First-principles data

## Cs2Au2Tl (C2/c, #15)
r2SCAN results
plasma frequency: 1.59 eV
rms Fermi velocity: 3.25 ×10⁵ m/s
resistivity times mean free path: 67.6 ×10⁻¹⁶ Ω m²
lowest plasma frequency: 1.39 eV
highest plasma frequency: 1.77 eV
resistivity times mean free path along best axis: 54.7 ×10⁻¹⁶ Ω m²

## YRhCu4 (Cmmm, #65)
r2SCAN results
plasma frequency: 4.44 eV
rms Fermi velocity: 5.92 ×10⁵ m/s
resistivity times mean free path: 15.8 ×10⁻¹⁶ Ω m²
lowest plasma frequency: 3.10 eV
highest plasma frequency: 5.69 eV
resistivity times mean free path along best axis: 9.90 ×10⁻¹⁶ Ω m²

## Ca6Au3Ge5 (Cm, #8)
r2SCAN results
plasma frequency: 2.49 eV
rms Fermi velocity: 4.00 ×10⁵ m/s
resistivity times mean free path: 34.8 ×10⁻¹⁶ Ω m²
lowest plasma frequency: 1.02 eV
highest plasma frequency: 3.81 eV
resistivity times mean free path along best axis: 15.2 ×10⁻¹⁶ Ω m²

## Fe4CoPt3 (I4/mmm, #139)
r2SCAN results
plasma frequency: 5.88 eV
rms Fermi velocity: 4.54 ×10⁵ m/s
resistivity times mean free path: 8.83 ×10⁻¹⁶ Ω m²
lowest plasma frequency: 5.51 eV
highest plasma frequency: 6.06 eV
resistivity times mean free path along best axis: 7.52 ×10⁻¹⁶ Ω m²

## TaPd4Pt (C2/m, #12)
r2SCAN results
plasma frequency: 4.46 eV
rms Fermi velocity: 4.02 ×10⁵ m/s
resistivity times mean free path: 11.0 ×10⁻¹⁶ Ω m²
lowest plasma frequency: 4.14 eV
highest plasma frequency: 4.87 eV
resistivity times mean free path along best axis: 9.43 ×10⁻¹⁶ Ω m²

## NaLiRhCl6 (P-31c)
r2SCAN results
plasma frequency: 0.90 eV
rms Fermi velocity: 1.18 ×10⁵ m/s
resistivity times mean free path: 74.9 ×10⁻¹⁶ Ω m²
lowest plasma frequency: 0.81 eV
highest plasma frequency: 1.06 eV
resistivity times mean free path along best axis: 55.2 ×10⁻¹⁶ Ω m²

## Mg8Pt2Sn (C2/m)
r2SCAN results
plasma frequency: 5.02 eV
rms Fermi velocity: 7.81 ×10⁵ m/s
resistivity times mean free path: 16.0 ×10⁻¹⁶ Ω m²
lowest plasma frequency: 4.50 eV
highest plasma frequency: 5.51 eV
resistivity times mean free path along best axis: 13.2 ×10⁻¹⁶ Ω m²

## La8Ag2Al (C2/m, #12)
r2SCAN results
plasma frequency: 2.44 eV
rms Fermi velocity: 2.95 ×10⁵ m/s
resistivity times mean free path: 25.7 ×10⁻¹⁶ Ω m²
lowest plasma frequency: 2.22 eV
highest plasma frequency: 2.59 eV
resistivity times mean free path along best axis: 22.0 ×10⁻¹⁶ Ω m²